Calculated properties

HSE06 gives Al₃As₅In₂ (010) [Cm] (6.2 Å slab) an EA of 4.64 eV.

HSE06 predicts that Ge₂Si (10-10) [P-3m1] (film thickness: 3.4 Å, termination: H) has an EA of 2.44 eV.

HISS gives a neutral missing Se atom (V_Se) (site 6 of 6) in a sheet of Co₂PdSe₁₂Ta₄ (calculated in a cell of 38 atoms) an EA of 5.65 eV.

vdW-DF2 predicts that Br₆K₂V (110) [C2/m] (11.7 Å slab) has an EA of 5.86 eV.